First-principles data

According to r²SCAN+rVV10, Sb2Si3O9 (P6_3/m) has a monolayer electron affinity χ of 1.19 eV, a vertical distance between the top and bottom atoms of a layer of 4.63 angstrom, a single-layer strain on separation from the parent crystal of 1.7 %, a layer-to-layer distance in the crystal of 4.57 angstrom and a shortest interatomic distance between layers of 2.83 angstrom. According to r²SCAN+rVV10 with HSE06 band edges, a vacant Se site in ordered W0.5Mo0.5Se2 (Cmm2) (site multiplicity 4, Wyckoff letter e, coordinates 0 0.12 0.33) has a number of unpaired electrons in the 0 charge state of 0.00 and a number of unpaired electrons in the -1 charge state of 1. At the DFT (r2SCAN) level, a single Mg ↔ Mo site swap in magnesium molybdenum nitride Mg3MoN4 (Pmn2_1) (charge: 0) shows an antisite pair formation energy (nearby sites) of 3.93 eV. At the DFT (r2SCAN) level, the (110) surface of YAG (Y3Al5O12) (Ia-3d) (ending in half a plane of Al over O, from the bulk band edges) shows an ionization energy of 7.12 eV. At the r²SCAN with HSE06 band edges level, interstitial H in β-MgMoO4 (C2/m) shows a zero-phonon line energy E_ZPL for capture of a hole by the defect with charge 0 of 3.62 eV, a lattice reorganization energy λ (h⁺ capture, initial q = 0) of 0.98 eV, an average vibrational quantum for hole capture by a center of charge 0 of 83 meV, a lower limit on the Huang–Rhys factor for hole capture by a center of charge 0 of 11.9, a classical hole capture barrier from the configuration coordinate diagram (initial charge 0) of 1.78 eV and an emission maximum assuming radiative hole capture by a center of charge 0 of 2.64 eV. According to DFT (r2SCAN), the (20-1) surface of Ca2ZnAl3 (Cm) (ending in Ca over Al and Zn) has a work function Φ of 2.85 eV. At the hybrid DFT (HSE06) level, a (111)-oriented surface of ordered Hf0.5Zr0.5O2 (P-1) (outermost layer O, subsurface O and O, from the bulk band edges) shows an ionization energy of 7.89 eV. According to r²SCAN+rVV10 with HSE06 band edges, Re on W's site in 2H-WSe2 (P63/mmc) has a number of unpaired electrons in the +1 charge state of 0.00, a number of unpaired electrons in the 0 charge state of 1 and a number of unpaired electrons in the -1 charge state of 0.00. At the hybrid DFT (HSE06) level, the Mg-Si pair (Mg_Si–Si_N) in beta-trisilicon tetranitride (P6_3/m) shows a metastable (+2/+3) charge transition level above the VBM of 2.37 eV, a metastable (+2/+3) charge transition level below the CBM of 3.40 eV, a metastable (+1/+2) charge transition level above the VBM of 1.60 eV and a metastable (+1/+2) charge transition level below the CBM of 4.18 eV. According to hybrid DFT (HSE06), a (11-2)-oriented surface of PdTe2O5 (C2/c) (outermost layer O, subsurface O and O, from the bulk band edges) has an ionization energy of 5.31 eV. At the DFT (r2SCAN) level, the (0001) surface of SrPd3Al2 (P6/mmm) (ending in SrAl2 over 3 Pd and, on the other side, ending in 3 Pd over SrAl2) shows an average surface energy of the two slab faces of 1.49 J/m^2 and a directionally averaged mean tensile surface stress f of 0.6 N/m. At the hybrid DFT (HSE06) level, the C-Li pair (C_O–Li_i) in monoclinic hafnium(IV) oxide (remark: some electrons of Li_i(-1) may be the host's own) shows a pair binding energy (> 0 is attractive) for Fermi energy at the conduction band edge of 0.30 eV.